Simulation summary

formula, space group, case, theory, result
MoP, "P-6m2, hexagonal", "(11-20) slab, t_film = 11.3 Å", GGA-PBE, E_vac − E_F 4.6 eV
ReMoS2Se2, "Cm, monoclinic", -, PBE+D3(BJ), unit-cell parameter a 12.57 angstrom; b-axis length 3.173 angstrom; c 5.559 angstrom; calculated density 7.638 g/cm3; avg. NN distance r_NN 2.428 angstrom; conventional-cell β 98.66 degrees
baddeleyite-type NbNO, -, "C_N, x_C = 25%", GGA-PBEsol, unit-cell parameter a 4.978 angstrom; b-axis length 5.095 angstrom; c 5.111 angstrom; ⟨d⟩ from the doped site to its 4 NNs 2.145 angstrom; volume change per atom 1.101 %
BiNaS2, "Fdd2, orthorhombic", "(100) slab, t_film = 4.1 Å", GGA-PBE, specific surface energy 0.2 J/m2